According to r²SCAN ΔSCF on r²SCAN+rVV10 geometries, a surface Ir atom (bonded to H and 9 Ir, and to Si of the adsorbate; 1.1 Å below the adsorbate-free surface's top heavy atom; one of 2 alike) beside reacted SiH3 (split into Si (on Ir and O), OH (with O from the slab, with no bond to the surface) and 2 × H (on Ir)) on Ir(111)-(2×2) with 0.25 ML of O in fcc sites (coverage 0.98 per nm²) (remark: its lab check passed, but had no case like this; other products may be lower) has an Ir 4f7/2 core-level binding energy relative to E<sub>F</sub> (calibrated against one experimental peak) of 60.68 eV, an iridium 4f7/2 core-electron binding energy shift (ΔCEBE) from the same level in the substrate of -0.13 eV, an Ir 4f7/2 initial-state shift vs. the substrate line of -0.42 eV and a final-state relaxation term in BE(Ir 4f7/2) − BE(substrate Ir 4f7/2) of 0.29 eV.